Simulation summary

Formula, Symmetry, System, Method, Result
GaHg2CsTe4(001) surface, I222, 14.1 Å thick film, HSEsol, computed VBM–CBM gap 2.2 eV
Bi2Sb4Te9, P3m1, "Pb incorporated on the Sb sublattice (site 2 of 4), 1 out of 12", r2SCAN+D3(BJ), energy of substitution -0.4 eV